Task: estimate the binary-encounter-Bethe (BEB) theory on Hartree-Fock orbitals with an ωB97M-V threshold result for gaseous GeH3(NCO) (name: (isocyanato)germane) (remark: not checked against measurements).
Answer: electron-impact ionisation rate coefficient for Maxwellian electrons at kT = 2 eV 1.1e-16 m³/s, electron-impact ionisation rate coefficient for Maxwellian electrons at kT = 3 eV 1.1e-15 m³/s, electron-impact ionisation rate coefficient for Maxwellian electrons at kT = 5 eV 8.4e-15 m³/s and electron-impact ionisation rate coefficient for Maxwellian electrons at kT = 10 eV 5e-14 m³/s

Task: estimate the binary-encounter-Bethe (BEB) theory on Hartree-Fock orbitals with an ωB97M-V threshold result for gaseous GaMe2(Me-amd) (name: (N,N'-dimethylacetamidinato)dimethylgallium) (remark: not checked against measurements).
Answer: electron-impact ionisation rate coefficient for Maxwellian electrons at kT = 2 eV 7.4e-16 m³/s, electron-impact ionisation rate coefficient for Maxwellian electrons at kT = 3 eV 4.9e-15 m³/s, electron-impact ionisation rate coefficient for Maxwellian electrons at kT = 5 eV 3e-14 m³/s and electron-impact ionisation rate coefficient for Maxwellian electrons at kT = 10 eV 1.5e-13 m³/s

Q: What does binary-encounter-Bethe (BEB) theory on Hartree-Fock orbitals with an ωB97M-V threshold give for gaseous GaHF2 (name: difluorohydridogallium) (remark: not checked against measurements)?
A: The electron-impact ionisation rate coefficient for Maxwellian electrons at kT = 2 eV is 1.7e-17 m³/s, the electron-impact ionisation rate coefficient for Maxwellian electrons at kT = 3 eV is 2.5e-16 m³/s, the electron-impact ionisation rate coefficient for Maxwellian electrons at kT = 5 eV is 2.7e-15 m³/s and the electron-impact ionisation rate coefficient for Maxwellian electrons at kT = 10 eV is 2.1e-14 m³/s.

Q: What does binary-encounter-Bethe (BEB) theory on Hartree-Fock orbitals with an ωB97M-V threshold give for gaseous LiH (name: lithium hydride) (remark: not checked against measurements)?
A: The electron-impact ionisation rate coefficient for Maxwellian electrons at kT = 2 eV is 6.4e-16 m³/s, the electron-impact ionisation rate coefficient for Maxwellian electrons at kT = 3 eV is 3.3e-15 m³/s, the electron-impact ionisation rate coefficient for Maxwellian electrons at kT = 5 eV is 1.3e-14 m³/s and the electron-impact ionisation rate coefficient for Maxwellian electrons at kT = 10 eV is 4.2e-14 m³/s.

Q: What does binary-encounter-Bethe (BEB) theory on Hartree-Fock orbitals with an ωB97M-V threshold give for gaseous Mo(C6H6)2 (name: bis(benzene)molybdenum) (remark: not checked against measurements; Hartree-Fock's electronic state may differ from DFT's)?
A: The electron-impact ionisation rate coefficient for Maxwellian electrons at kT = 2 eV is 7.2e-15 m³/s, the electron-impact ionisation rate coefficient for Maxwellian electrons at kT = 3 eV is 2.6e-14 m³/s, the electron-impact ionisation rate coefficient for Maxwellian electrons at kT = 5 eV is 9.3e-14 m³/s and the electron-impact ionisation rate coefficient for Maxwellian electrons at kT = 10 eV is 3.2e-13 m³/s.

Task: estimate the binary-encounter-Bethe (BEB) theory on Hartree-Fock orbitals with an ωB97M-V threshold result for gaseous Hf(CH2SiMe3)Cl3 (name: trichloro(trimethylsilylmethyl)hafnium) (remark: not checked against measurements; Hartree-Fock's electronic state may differ from DFT's).
Answer: electron-impact ionisation rate coefficient for Maxwellian electrons at kT = 2 eV 3.9e-16 m³/s, electron-impact ionisation rate coefficient for Maxwellian electrons at kT = 3 eV 4e-15 m³/s, electron-impact ionisation rate coefficient for Maxwellian electrons at kT = 5 eV 3.1e-14 m³/s and electron-impact ionisation rate coefficient for Maxwellian electrons at kT = 10 eV 1.8e-13 m³/s

Task: estimate the binary-encounter-Bethe (BEB) theory on Hartree-Fock orbitals with an ωB97M-V threshold result for gaseous Mg(NMe2)(OH) (name: (dimethylamido)(hydroxo)magnesium) (remark: not checked against measurements).
Answer: electron-impact ionisation rate coefficient for Maxwellian electrons at kT = 2 eV 6.3e-16 m³/s, electron-impact ionisation rate coefficient for Maxwellian electrons at kT = 3 eV 3.7e-15 m³/s, electron-impact ionisation rate coefficient for Maxwellian electrons at kT = 5 eV 1.9e-14 m³/s and electron-impact ionisation rate coefficient for Maxwellian electrons at kT = 10 eV 9.1e-14 m³/s

Task: estimate the binary-encounter-Bethe (BEB) theory on Hartree-Fock orbitals with an ωB97M-V threshold result for gaseous ZnFCl (name: chlorofluorozinc) (remark: not checked against measurements).
Answer: electron-impact ionisation rate coefficient for Maxwellian electrons at kT = 2 eV 7.5e-17 m³/s, electron-impact ionisation rate coefficient for Maxwellian electrons at kT = 3 eV 8.2e-16 m³/s, electron-impact ionisation rate coefficient for Maxwellian electrons at kT = 5 eV 6.5e-15 m³/s and electron-impact ionisation rate coefficient for Maxwellian electrons at kT = 10 eV 3.9e-14 m³/s

Q: What does binary-encounter-Bethe (BEB) theory on Hartree-Fock orbitals with an ωB97M-V threshold give for gaseous TiF4(OH2) (name: aquatetrafluorotitanium) (remark: not checked against measurements; Hartree-Fock's electronic state may differ from DFT's)?
A: The electron-impact ionisation rate coefficient for Maxwellian electrons at kT = 2 eV is 1.3e-17 m³/s, the electron-impact ionisation rate coefficient for Maxwellian electrons at kT = 3 eV is 2.5e-16 m³/s, the electron-impact ionisation rate coefficient for Maxwellian electrons at kT = 5 eV is 3.4e-15 m³/s and the electron-impact ionisation rate coefficient for Maxwellian electrons at kT = 10 eV is 3.1e-14 m³/s.

Q: What does binary-encounter-Bethe (BEB) theory on Hartree-Fock orbitals with an ωB97M-V threshold give for gaseous GaH(NH3) (name: amminehydridogallium) (remark: not checked against measurements)?
A: The electron-impact ionisation rate coefficient for Maxwellian electrons at kT = 2 eV is 1e-15 m³/s, the electron-impact ionisation rate coefficient for Maxwellian electrons at kT = 3 eV is 4.9e-15 m³/s, the electron-impact ionisation rate coefficient for Maxwellian electrons at kT = 5 eV is 2e-14 m³/s and the electron-impact ionisation rate coefficient for Maxwellian electrons at kT = 10 eV is 7.1e-14 m³/s.

Q: What does binary-encounter-Bethe (BEB) theory on Hartree-Fock orbitals with an ωB97M-V threshold give for gaseous Sn(SH)3 (name: tris(sulfanyl)tin) (remark: not checked against measurements)?
A: The electron-impact ionisation rate coefficient for Maxwellian electrons at kT = 2 eV is 7.3e-16 m³/s, the electron-impact ionisation rate coefficient for Maxwellian electrons at kT = 3 eV is 5.1e-15 m³/s, the electron-impact ionisation rate coefficient for Maxwellian electrons at kT = 5 eV is 2.9e-14 m³/s and the electron-impact ionisation rate coefficient for Maxwellian electrons at kT = 10 eV is 1.3e-13 m³/s.

Q: What does binary-encounter-Bethe (BEB) theory on Hartree-Fock orbitals with an ωB97M-V threshold give for gaseous GeBr3I (name: tribromoiodogermane) (remark: not checked against measurements)?
A: The electron-impact ionisation rate coefficient for Maxwellian electrons at kT = 2 eV is 6.2e-16 m³/s, the electron-impact ionisation rate coefficient for Maxwellian electrons at kT = 3 eV is 5.1e-15 m³/s, the electron-impact ionisation rate coefficient for Maxwellian electrons at kT = 5 eV is 3.2e-14 m³/s and the electron-impact ionisation rate coefficient for Maxwellian electrons at kT = 10 eV is 1.6e-13 m³/s.

Q: What does binary-encounter-Bethe (BEB) theory on Hartree-Fock orbitals with an ωB97M-V threshold give for gaseous InH2(NMe3) (name: dihydrido(trimethylamine)indium) (remark: not checked against measurements)?
A: The electron-impact ionisation rate coefficient for Maxwellian electrons at kT = 2 eV is 1.3e-15 m³/s, the electron-impact ionisation rate coefficient for Maxwellian electrons at kT = 3 eV is 6.2e-15 m³/s, the electron-impact ionisation rate coefficient for Maxwellian electrons at kT = 5 eV is 2.8e-14 m³/s and the electron-impact ionisation rate coefficient for Maxwellian electrons at kT = 10 eV is 1.2e-13 m³/s.

Task: estimate the binary-encounter-Bethe (BEB) theory on Hartree-Fock orbitals with an ωB97M-V threshold result for gaseous Ru(allyl)2(CO)2 (name: bis(allyl)dicarbonylruthenium) (remark: not checked against measurements; Hartree-Fock's electronic state may differ from DFT's).
Answer: electron-impact ionisation rate coefficient for Maxwellian electrons at kT = 2 eV 7.5e-16 m³/s, electron-impact ionisation rate coefficient for Maxwellian electrons at kT = 3 eV 5.2e-15 m³/s, electron-impact ionisation rate coefficient for Maxwellian electrons at kT = 5 eV 3.1e-14 m³/s and electron-impact ionisation rate coefficient for Maxwellian electrons at kT = 10 eV 1.6e-13 m³/s

Task: estimate the binary-encounter-Bethe (BEB) theory on Hartree-Fock orbitals with an ωB97M-V threshold result for gaseous GeCl(NH2) (name: amidochlorogermanium) (remark: not checked against measurements).
Answer: electron-impact ionisation rate coefficient for Maxwellian electrons at kT = 2 eV 2.7e-16 m³/s, electron-impact ionisation rate coefficient for Maxwellian electrons at kT = 3 eV 2.2e-15 m³/s, electron-impact ionisation rate coefficient for Maxwellian electrons at kT = 5 eV 1.4e-14 m³/s and electron-impact ionisation rate coefficient for Maxwellian electrons at kT = 10 eV 6.9e-14 m³/s

Task: estimate the binary-encounter-Bethe (BEB) theory on Hartree-Fock orbitals with an ωB97M-V threshold result for gaseous SnHI2 (name: hydridodiiodotin) (remark: not checked against measurements).
Answer: electron-impact ionisation rate coefficient for Maxwellian electrons at kT = 2 eV 8.7e-16 m³/s, electron-impact ionisation rate coefficient for Maxwellian electrons at kT = 3 eV 6e-15 m³/s, electron-impact ionisation rate coefficient for Maxwellian electrons at kT = 5 eV 3.3e-14 m³/s and electron-impact ionisation rate coefficient for Maxwellian electrons at kT = 10 eV 1.4e-13 m³/s

Task: estimate the binary-encounter-Bethe (BEB) theory on Hartree-Fock orbitals with an ωB97M-V threshold result for gaseous GeFI3 (name: fluorotriiodogermane) (remark: not checked against measurements).
Answer: electron-impact ionisation rate coefficient for Maxwellian electrons at kT = 2 eV 6.7e-16 m³/s, electron-impact ionisation rate coefficient for Maxwellian electrons at kT = 3 eV 5.4e-15 m³/s, electron-impact ionisation rate coefficient for Maxwellian electrons at kT = 5 eV 3.2e-14 m³/s and electron-impact ionisation rate coefficient for Maxwellian electrons at kT = 10 eV 1.5e-13 m³/s

Q: What does binary-encounter-Bethe (BEB) theory on Hartree-Fock orbitals with an ωB97M-V threshold give for gaseous [GaBr3]2 (name: gallium tribromide dimer) (remark: not checked against measurements)?
A: The electron-impact ionisation rate coefficient for Maxwellian electrons at kT = 2 eV is 5.4e-16 m³/s, the electron-impact ionisation rate coefficient for Maxwellian electrons at kT = 3 eV is 5.2e-15 m³/s, the electron-impact ionisation rate coefficient for Maxwellian electrons at kT = 5 eV is 3.7e-14 m³/s and the electron-impact ionisation rate coefficient for Maxwellian electrons at kT = 10 eV is 1.9e-13 m³/s.

Q: What does binary-encounter-Bethe (BEB) theory on Hartree-Fock orbitals with an ωB97M-V threshold give for gaseous InH2F (name: fluorodihydridoindium) (remark: not checked against measurements)?
A: The electron-impact ionisation rate coefficient for Maxwellian electrons at kT = 2 eV is 7e-17 m³/s, the electron-impact ionisation rate coefficient for Maxwellian electrons at kT = 3 eV is 7.1e-16 m³/s, the electron-impact ionisation rate coefficient for Maxwellian electrons at kT = 5 eV is 5.4e-15 m³/s and the electron-impact ionisation rate coefficient for Maxwellian electrons at kT = 10 eV is 3.1e-14 m³/s.

Task: estimate the binary-encounter-Bethe (BEB) theory on Hartree-Fock orbitals with an ωB97M-V threshold result for gaseous Zn(OH)(acac) (name: (acetylacetonato)(hydroxo)zinc) (remark: not checked against measurements).
Answer: electron-impact ionisation rate coefficient for Maxwellian electrons at kT = 2 eV 3e-16 m³/s, electron-impact ionisation rate coefficient for Maxwellian electrons at kT = 3 eV 2.4e-15 m³/s, electron-impact ionisation rate coefficient for Maxwellian electrons at kT = 5 eV 1.7e-14 m³/s and electron-impact ionisation rate coefficient for Maxwellian electrons at kT = 10 eV 9.8e-14 m³/s

Q: What does binary-encounter-Bethe (BEB) theory on Hartree-Fock orbitals with an ωB97M-V threshold give for gaseous TaO(NH2) (name: amidooxotantalum) (remark: not checked against measurements; Hartree-Fock's electronic state may differ from DFT's; spin-contaminated)?
A: The electron-impact ionisation rate coefficient for Maxwellian electrons at kT = 2 eV is 9e-16 m³/s, the electron-impact ionisation rate coefficient for Maxwellian electrons at kT = 3 eV is 4.5e-15 m³/s, the electron-impact ionisation rate coefficient for Maxwellian electrons at kT = 5 eV is 2e-14 m³/s and the electron-impact ionisation rate coefficient for Maxwellian electrons at kT = 10 eV is 7.7e-14 m³/s.

Task: estimate the binary-encounter-Bethe (BEB) theory on Hartree-Fock orbitals with an ωB97M-V threshold result for gaseous MoCp2(OH) (name: bis(cyclopentadienyl)(hydroxo)molybdenum) (remark: not checked against measurements; Hartree-Fock's electronic state may differ from DFT's).
Answer: electron-impact ionisation rate coefficient for Maxwellian electrons at kT = 2 eV 1.9e-15 m³/s, electron-impact ionisation rate coefficient for Maxwellian electrons at kT = 3 eV 9.9e-15 m³/s, electron-impact ionisation rate coefficient for Maxwellian electrons at kT = 5 eV 4.8e-14 m³/s and electron-impact ionisation rate coefficient for Maxwellian electrons at kT = 10 eV 2.1e-13 m³/s

Task: estimate the binary-encounter-Bethe (BEB) theory on Hartree-Fock orbitals with an ωB97M-V threshold result for gaseous Ga(C5Me5) (name: (pentamethylcyclopentadienyl)gallium) (remark: not checked against measurements).
Answer: electron-impact ionisation rate coefficient for Maxwellian electrons at kT = 2 eV 1.7e-15 m³/s, electron-impact ionisation rate coefficient for Maxwellian electrons at kT = 3 eV 9.4e-15 m³/s, electron-impact ionisation rate coefficient for Maxwellian electrons at kT = 5 eV 4.6e-14 m³/s and electron-impact ionisation rate coefficient for Maxwellian electrons at kT = 10 eV 2.1e-13 m³/s

Task: estimate the binary-encounter-Bethe (BEB) theory on Hartree-Fock orbitals with an ωB97M-V threshold result for gaseous GaMe(OEt) (name: ethoxo(methyl)gallium) (remark: not checked against measurements).
Answer: electron-impact ionisation rate coefficient for Maxwellian electrons at kT = 2 eV 4.6e-16 m³/s, electron-impact ionisation rate coefficient for Maxwellian electrons at kT = 3 eV 2.9e-15 m³/s, electron-impact ionisation rate coefficient for Maxwellian electrons at kT = 5 eV 1.7e-14 m³/s and electron-impact ionisation rate coefficient for Maxwellian electrons at kT = 10 eV 8.7e-14 m³/s

Q: What does binary-encounter-Bethe (BEB) theory on Hartree-Fock orbitals with an ωB97M-V threshold give for gaseous MoCpH (name: (cyclopentadienyl)hydridomolybdenum) (remark: not checked against measurements; Hartree-Fock's electronic state may differ from DFT's; a ground state's spin is unsure)?
A: The electron-impact ionisation rate coefficient for Maxwellian electrons at kT = 2 eV is 1.1e-15 m³/s, the electron-impact ionisation rate coefficient for Maxwellian electrons at kT = 3 eV is 6.4e-15 m³/s, the electron-impact ionisation rate coefficient for Maxwellian electrons at kT = 5 eV is 3.1e-14 m³/s and the electron-impact ionisation rate coefficient for Maxwellian electrons at kT = 10 eV is 1.3e-13 m³/s.

Q: What does binary-encounter-Bethe (BEB) theory on Hartree-Fock orbitals with an ωB97M-V threshold give for gaseous InMe2(AsH3) (name: (arsine)dimethylindium) (remark: not checked against measurements)?
A: The electron-impact ionisation rate coefficient for Maxwellian electrons at kT = 2 eV is 1.5e-15 m³/s, the electron-impact ionisation rate coefficient for Maxwellian electrons at kT = 3 eV is 6.9e-15 m³/s, the electron-impact ionisation rate coefficient for Maxwellian electrons at kT = 5 eV is 3.1e-14 m³/s and the electron-impact ionisation rate coefficient for Maxwellian electrons at kT = 10 eV is 1.3e-13 m³/s.

Task: estimate the binary-encounter-Bethe (BEB) theory on Hartree-Fock orbitals with an ωB97M-V threshold result for gaseous Ru(CO)(PMe3) (name: carbonyl(trimethylphosphine)ruthenium) (remark: not checked against measurements; Hartree-Fock's electronic state may differ from DFT's; a ground state's spin is unsure).
Answer: electron-impact ionisation rate coefficient for Maxwellian electrons at kT = 2 eV 2.1e-15 m³/s, electron-impact ionisation rate coefficient for Maxwellian electrons at kT = 3 eV 9.9e-15 m³/s, electron-impact ionisation rate coefficient for Maxwellian electrons at kT = 5 eV 4.3e-14 m³/s and electron-impact ionisation rate coefficient for Maxwellian electrons at kT = 10 eV 1.8e-13 m³/s

Task: estimate the binary-encounter-Bethe (BEB) theory on Hartree-Fock orbitals with an ωB97M-V threshold result for gaseous GeMe3(NC4H8) (name: trimethyl(pyrrolidino)germane) (remark: not checked against measurements).
Answer: electron-impact ionisation rate coefficient for Maxwellian electrons at kT = 2 eV 7e-16 m³/s, electron-impact ionisation rate coefficient for Maxwellian electrons at kT = 3 eV 4.9e-15 m³/s, electron-impact ionisation rate coefficient for Maxwellian electrons at kT = 5 eV 3.1e-14 m³/s and electron-impact ionisation rate coefficient for Maxwellian electrons at kT = 10 eV 1.6e-13 m³/s

Q: What does binary-encounter-Bethe (BEB) theory on Hartree-Fock orbitals with an ωB97M-V threshold give for gaseous SnMe2Et (name: ethyldimethyltin) (remark: not checked against measurements)?
A: The electron-impact ionisation rate coefficient for Maxwellian electrons at kT = 2 eV is 8.9e-16 m³/s, the electron-impact ionisation rate coefficient for Maxwellian electrons at kT = 3 eV is 5.1e-15 m³/s, the electron-impact ionisation rate coefficient for Maxwellian electrons at kT = 5 eV is 2.7e-14 m³/s and the electron-impact ionisation rate coefficient for Maxwellian electrons at kT = 10 eV is 1.2e-13 m³/s.

Task: estimate the binary-encounter-Bethe (BEB) theory on Hartree-Fock orbitals with an ωB97M-V threshold result for gaseous HfH2F (name: fluorodihydridohafnium) (remark: not checked against measurements; Hartree-Fock's electronic state may differ from DFT's; a structure keeps a stray imaginary mode).
Answer: electron-impact ionisation rate coefficient for Maxwellian electrons at kT = 2 eV 3.6e-16 m³/s, electron-impact ionisation rate coefficient for Maxwellian electrons at kT = 3 eV 2.3e-15 m³/s, electron-impact ionisation rate coefficient for Maxwellian electrons at kT = 5 eV 1.2e-14 m³/s and electron-impact ionisation rate coefficient for Maxwellian electrons at kT = 10 eV 5.2e-14 m³/s

Q: What does binary-encounter-Bethe (BEB) theory on Hartree-Fock orbitals with an ωB97M-V threshold give for gaseous CoCl(CO)2 (name: dicarbonylchlorocobalt) (remark: not checked against measurements; Hartree-Fock's electronic state may differ from DFT's)?
A: The electron-impact ionisation rate coefficient for Maxwellian electrons at kT = 2 eV is 2e-16 m³/s, the electron-impact ionisation rate coefficient for Maxwellian electrons at kT = 3 eV is 1.7e-15 m³/s, the electron-impact ionisation rate coefficient for Maxwellian electrons at kT = 5 eV is 1.1e-14 m³/s and the electron-impact ionisation rate coefficient for Maxwellian electrons at kT = 10 eV is 6.3e-14 m³/s.

Q: What does binary-encounter-Bethe (BEB) theory on Hartree-Fock orbitals with an ωB97M-V threshold give for gaseous SnCl2(NMe2)2 (name: dichlorobis(dimethylamido)tin) (remark: not checked against measurements)?
A: The electron-impact ionisation rate coefficient for Maxwellian electrons at kT = 2 eV is 5.2e-16 m³/s, the electron-impact ionisation rate coefficient for Maxwellian electrons at kT = 3 eV is 4.2e-15 m³/s, the electron-impact ionisation rate coefficient for Maxwellian electrons at kT = 5 eV is 2.9e-14 m³/s and the electron-impact ionisation rate coefficient for Maxwellian electrons at kT = 10 eV is 1.6e-13 m³/s.